* [Y(HO2)2(OH)(H2O)3] (solvent: water), distorted dodecahedral, singlet, ligand bound by 2 O and 2 OH, protonated at coordinated O ×2; ligand, in any protonation state: peroxide: B3LYP-D4/C-PCM with no outer waters O–H bond length for the most positively charged H 0.970 Å, zero-point vibrational energy 303.3 kJ/mol, coordination number of Y 8
* aqueous [VO2(H2PO4)(H2O)3], distorted octahedral, singlet, ligand bound by 1 phosphoryl O, protonated at phosphoryl O ×2; ligand, in any protonation state: phosphate: B3LYP-D4/C-PCM with no outer waters O–H bond length for the most positively charged H 0.972 Å, zero-point vibrational energy 317.1 kJ/mol, coordination number of V 6
* aqueous [In(NH3)3(H2O)3]³⁺, octahedral, singlet: B3LYP-D4/C-PCM with no outer waters O–H bond length for the most positively charged H 0.973 Å, zero-point vibrational energy 495.6 kJ/mol, coordination number of In 6
* [Ti(C4H3O5)(OH)(H2O)2] (solvent: water), distorted octahedral, singlet, ligand bound by 1 alcohol O and 2 carboxyl O; ligand, in any protonation state: L-malate: B3LYP-D4/C-PCM with no outer waters O–H bond length for the most positively charged H 0.971 Å, zero-point vibrational energy 363.9 kJ/mol, coordination number of Ti 6
* aqueous [Cu(C4H2O4)(H2O)3], square pyramidal, doublet, ligand bound by 2 carboxyl O; ligand, in any protonation state: maleate: B3LYP-D4/C-PCM with no outer waters O–H bond length for the most positively charged H 0.972 Å, zero-point vibrational energy 350.3 kJ/mol, coordination number of Cu 5
* [Au(C2O4)(OH)(H2O)] (solvent: water), square planar, singlet, ligand bound by 2 carboxyl O; ligand, in any protonation state: oxalate: B3LYP-D4/C-PCM with no outer waters O–H bond length for the most positively charged H 0.978 Å, zero-point vibrational energy 173.2 kJ/mol, coordination number of Au 4
* aqueous [Sn(C5H7O2)(OH)3(H2O)], distorted octahedral, singlet, ligand bound by 2 carbonyl O; ligand, in any protonation state: acetylacetonate: B3LYP-D4/C-PCM with no outer waters O–H bond length for the most positively charged H 0.973 Å, zero-point vibrational energy 459.6 kJ/mol, coordination number of Sn 6
* [Al(H2P2O7)(H2O)5]⁺ in aqueous solution, octahedral, singlet, ligand bound by 1 phosphoryl O, protonated at phosphoryl O ×2; ligand, in any protonation state: pyrophosphate: B3LYP-D4/C-PCM with no outer waters O–H bond length for the most positively charged H 0.973 Å, zero-point vibrational energy 478.6 kJ/mol, coordination number of Al 6
* [Pb(CH2N5)(H2O)4]⁺ in aqueous solution, roughly square pyramidal, singlet, ligand bound by 1 ring N; ligand, in any protonation state: 5-aminotetrazolate: B3LYP-D4/C-PCM with no outer waters O–H bond length for the most positively charged H 0.971 Å, zero-point vibrational energy 389.2 kJ/mol, coordination number of Pb 5
* [MnCl(OH)(H2O)4]⁺ in aqueous solution, octahedron, 2S+1 = 5: B3LYP-D4/C-PCM with no outer waters O–H bond length for the most positively charged H 0.972 Å, zero-point vibrational energy 296.3 kJ/mol, coordination number of Mn 6
* [SnCl3(H2O)3]⁺ in aqueous solution, S = 0 state in a distorted octahedral environment: B3LYP-D4/C-PCM with no outer waters O–H bond length for the most positively charged H 0.976 Å, zero-point vibrational energy 207.9 kJ/mol, coordination number of Sn 6
* aqueous [MoCl(OH)4(H2O)]⁻, distorted octahedral, triplet: B3LYP-D4/C-PCM with no outer waters O–H bond length for the most positively charged H 0.971 Å, zero-point vibrational energy 203.3 kJ/mol, coordination number of Mo 6